In2SiS3 [P-1] by derived from DFT (r2SCAN) => band gap of the r2SCAN starting point for G0W0 1.88 eV